β-gallium sesquiselenide (Cc)
functional: HSEsol
calculated bandgap energy: 2.00 eV
experimental value: band gap 2.04 eV (β, 77 K, indirect, electroabsorption)